Calculated properties

According to r2SCAN+rVV10 shifted to the HSE06 gap, Cs<sub>4</sub>CeAc<sub>3</sub>S<sub>8</sub> (space group #166) has an onset of direct absorption at 1 per μm of 5.18 eV, a calculated onset above band gap of 2.00 eV, an onset of direct absorption at 10 per μm of 5.32 eV, a direct absorption at 589 nm of 0.00 per μm and an efficiency of an ideal solar cell 0.5 μm thick by direct absorption of 0.5 %.
At the r2SCAN shifted to the HSE06 gap level, LaZrSbO<sub>6</sub> (space group #163) shows an onset of direct absorption at 1 per μm of 5.73 eV, a calculated onset above band gap of 0.34 eV, an onset of direct absorption at 10 per μm of 6.02 eV, a direct absorption at 589 nm of 0.00 per μm and an efficiency of an ideal solar cell 0.5 μm thick by direct absorption of 0.0 %.
According to r2SCAN+rVV10 shifted to the HSE06 gap, C<sub>14</sub>H<sub>14</sub>Br<sub>4</sub>O<sub>5</sub> (space group #2) has an onset of direct absorption at 1 per μm of 4.60 eV, a calculated onset above band gap of 0.04 eV, an onset of direct absorption at 10 per μm of 4.70 eV, a direct absorption at 589 nm of 0.00 per μm and an efficiency of an ideal solar cell 0.5 μm thick by direct absorption of 0.0 %.
According to r2SCAN shifted to the HSE06 gap with spin–orbit coupling, CsTl<sub>3</sub>(SeO<sub>3</sub>)<sub>2</sub> (space group #147) has an onset of direct absorption at 1 per μm of 3.71 eV, a calculated onset above band gap of 0.21 eV, an onset of direct absorption at 10 per μm of 4.06 eV, a direct absorption at 589 nm of 0.00 per μm and an efficiency of an ideal solar cell 0.5 μm thick by direct absorption of 0.5 %.
According to r2SCAN+rVV10 shifted to the HSE06 gap, Na<sub>3</sub>DyI<sub>6</sub> (space group #5) (remark: 4f levels left out) has an onset of direct absorption at 1 per μm of 4.52 eV, a calculated onset above band gap of 0.22 eV, an onset of direct absorption at 10 per μm of 4.66 eV, a direct absorption at 589 nm of 0.00 per μm and an efficiency of an ideal solar cell 0.5 μm thick by direct absorption of 0.0 %.
At the r2SCAN shifted to the HSE06 gap level, Y<sub>3</sub>CuSiS<sub>7</sub> (space group #173) shows an onset of direct absorption at 1 per μm of 3.19 eV, a calculated onset above band gap of 0.45 eV, an onset of direct absorption at 10 per μm of 3.72 eV, a direct absorption at 589 nm of 0.00 per μm and an efficiency of an ideal solar cell 0.5 μm thick by direct absorption of 2.7 %.
At the r2SCAN shifted to the HSE06 gap level, La<sub>2</sub>MgSiO<sub>6</sub> (space group #148) shows an onset of direct absorption at 1 per μm of 5.78 eV, a calculated onset above band gap of 0.37 eV, an onset of direct absorption at 10 per μm of 6.10 eV, a direct absorption at 589 nm of 0.00 per μm and an efficiency of an ideal solar cell 0.5 μm thick by direct absorption of 0.0 %.
At the r2SCAN+rVV10 shifted to the HSE06 gap level, Sb(SeO<sub>3</sub>)F (space group #11) shows an onset of direct absorption at 1 per μm of 4.98 eV, a calculated onset above band gap of 0.16 eV, an onset of direct absorption at 10 per μm of 5.14 eV, a direct absorption at 589 nm of 0.00 per μm and an efficiency of an ideal solar cell 0.5 μm thick by direct absorption of 0.0 %.
At the r2SCAN+rVV10 shifted to the HSE06 gap level, BaSr<sub>2</sub>SnCl<sub>8</sub> (space group #47) shows an onset of direct absorption at 1 per μm of 4.76 eV, a calculated onset above band gap of 0.11 eV, an onset of direct absorption at 10 per μm of 5.25 eV, a direct absorption at 589 nm of 0.00 per μm and an efficiency of an ideal solar cell 0.5 μm thick by direct absorption of 0.0 %.
According to r2SCAN shifted to the HSE06 gap, Cs<sub>2</sub>PtH<sub>4</sub> (space group #136) has an onset of direct absorption at 1 per μm of 4.44 eV, a calculated onset above band gap of 0.05 eV, an onset of direct absorption at 10 per μm of 4.52 eV, a direct absorption at 589 nm of 0.00 per μm and an efficiency of an ideal solar cell 0.5 μm thick by direct absorption of 0.0 %.
According to r2SCAN shifted to the HSE06 gap, orthorhombic AgNbO<sub>3</sub> (space group #57) has an onset of direct absorption at 1 per μm of 3.25 eV, a calculated onset above band gap of 0.09 eV, an onset of direct absorption at 10 per μm of 3.79 eV, a direct absorption at 589 nm of 0.00 per μm and an efficiency of an ideal solar cell 0.5 μm thick by direct absorption of 2.5 %.
At the r2SCAN shifted to the HSE06 gap level, K2Ca6Si4O15 (space group P2/c) shows an onset of direct absorption at 1 per μm of 7.09 eV, a calculated onset above band gap of 0.43 eV, an onset of direct absorption at 10 per μm of 7.68 eV, a direct absorption at 589 nm of 0.00 per μm and an efficiency of an ideal solar cell 0.5 μm thick by direct absorption of 0.0 %.